Simulation summary

Crystal; Symmetry; System; Theory; Result
tetragonal AlGa4Zn3Ca2; P-4m2; cadmium replacing aluminum, 1 in 4; vdW-DF3-opt2; density of electronic states g(E) within roughly 0.4 eV on either side of the Fermi level 0.320 states/eV per atom
trigonal Al9Cu4Ni2; P-3m1; -; DFT (PBEsol); density of electronic states g(E) within roughly 0.4 eV on either side of the Fermi level 0.228 states/eV per atom
trigonal GaCuLa; P31m; neutral copper vacancy (next to 3 Ga and 6 La), 27-atom cell; DFT (r2SCAN); density of electronic states g(E) within roughly 0.4 eV on either side of the Fermi level 0.564 states/eV per atom
tetragonal BeMgSi2As4; I-4; -; PET-OMAD-S (machine-learned potential); incompressibility 69 GPa
monoclinic HgRbF2Br; P2_1/m; (010) surface plane, 9.7 Å film; DFT (r2SCAN); VBM depth below vacuum 6.5 eV
tetragonal CuAgSb; I4/mmm; (100) surface plane, 4.2 Å film; DFT (r2SCAN); calculated VBM–CBM gap 0.0 eV
Ir3PtGa4; P4/mmm; neutral Ga vacancy (14-fold site), 32-atom cell; DFT (PBEsol); density of electronic states g(E) within roughly 0.4 eV on either side of the Fermi level 0.312 states/eV per atom
tetragonal Ir3Hf2Mg; P4/mmm; (101) surface plane, 9.0 Å film; hybrid DFT (HSE06); workfunction 3.6 eV
YCoAl2; Cmcm; (001) surface, 14.0 Å film; hybrid DFT (HSE06); density of electronic states g(E) within roughly 0.2 eV on either side of the Fermi level 0.474 states/eV per atom
orthorhombic SnNiSb; Pmn2_1; (100) surface plane, 10.3 Å film; DFT (r2SCAN); "average nearest-neighbour interatomic distance 2.492 angstrom; slab thickness between the outermost nuclei 8.958 angstrom; smallest interatomic separation 2.425 angstrom"
orthorhombic CuSrO2; -; tungsten replacing copper, 1 in 8; hybrid DFT (HSE06); energy of substitution -2.1 eV
orthorhombic AuHS; Aem2; -; r2SCANh; "calculated widest DOS gap near the Fermi level EF 2.648 eV; calculated HOMO-LUMO energy gap ΔEHL 2.648 eV"
tetragonal Nb2Ti; I4/mmm; -; DFT (r2SCAN); "cell length a 3.309 angstrom; c lattice constant 9.698 angstrom"
hexagonal Cu3P; P6_3cm; neutral copper vacancy (site 4 of 4), 24-atom cell; hybrid DFT (HSE06); density of electronic states g(E) within roughly 0.4 eV on either side of the Fermi level 0.125 states/eV per atom
orthorhombic ordered Ga0.5Al0.5Sb; C222; neutral interstitial hydrogen atom, 24-atom cell; r2SCAN+D3(BJ); "calculated widest DOS gap near the Fermi level EF 0.510 eV; calculated HOMO-LUMO energy gap ΔEHL 0.000 eV"
Sn2Ge3SeTe4; Imm2; (010) surface, 12.0 Å film; hybrid DFT (HSE06); conduction band minimum below the vacuum level 3.6 eV